Calculated properties

formula & symmetry & case & theory & remark & result \\
\hline
monoclinic HfO$_2$ & P2$_1$/c, #14 & Sr-on-Hf substitution, charge -1, spin 1/2, about C1 symmetry, nucleus: Hf with 7 O at 1.97 to 2.30 Å, 2.09 Å from the atom with the most spin & r2SCAN on HSE06 geometries & this charge is never the stable one & net spin on the atom (in its Voronoi cell) -0.011 electrons \\
4H-SiC & - & Ti–As complex (Ti$_{Si}$–As$_{Si}$), 4H polytype, charge 0, spin 1/2, on the hexagonal site of Si and the quasi-cubic site of Si, about Cs symmetry, nucleus: Si with 4 C at 1.85 to 1.91 Å, 2.96 Å from the atom with the most spin, mean of 2 alike & DD-PBE0 on HSE06 geometries & - & net spin on the atom (in its Voronoi cell) 0.008 electrons \\
diamond cubic Si & Fd-3m, #227 & F–Te complex (F$_{i}$–Te$_{Si}$), charge 0, spin 1/2, about C3v symmetry, nucleus: Si with 4 Si at 2.35 to 2.36 Å, 5.78 Å from the atom with the most spin, mean of 3 alike & HSE & the cell is far too small for this state; sensitive to the k-mesh & net spin on the atom (in its Voronoi cell) 0.004 electrons; net s spin on the atom (in its PAW sphere) 0.003 electrons \\
ordered Hf$_{0.5}$Zr$_{0.5}$O$_2$ & Pc, #7 & F–Al complex (F$_{O}$–Al$_{Zr}$), polar orthorhombic phase, Hf and Zr in alternate (001) planes, charge -1, spin 1/2, on the O site with 1 Hf and 2 Zr at a mean 2.11 Å, about C1 symmetry, nucleus: Hf with 7 O at 2.06 to 2.28 Å, 3.57 Å from the atom with the most spin & HSE & - & net spin on the atom (in its Voronoi cell) 0.004 electrons; net d spin on the atom (in its PAW sphere) 0.003 electrons \\